Simulation summary

silicon (001) (clean, 2x1 reconstruction), band of the scissor of SiH2 bonded to Si (mixed with the scissor of SiH2 bonded to two Si; one mode per cell) at the reacting site after the step Si2H6(g) → Si2H5* + H* (at the two atoms of one dimer (bare Si and bare Si)), lateral cell size 2.4 nm² by r²SCAN+rVV10 (remark: the product may have lower forms) => vibrational frequency in the harmonic approximation 896 cm^-1, harmonic frequency ω of the deuterated analog (D for H) 647 cm^-1
2×1-reconstructed (100) face of germanium with each row consisting of identically oriented OH–Ge–Ge–H dimers, band of the N-C stretch of CH3 bonded to N (mixed with the C-C stretch of CH3 bonded to C; skeletal bend at Hf bonded to three N and O; the lower in wavenumber of 2 such; one mode per cell) at the reacting site after the step O-H* + Hf(NEtMe)4 → O-Hf(NEtMe)3* + HNEtMe, lateral cell size 1.3 nm² by rev-vdW-DF2 (remark: the product may have lower forms) => vibrational frequency in the harmonic approximation 1007 cm^-1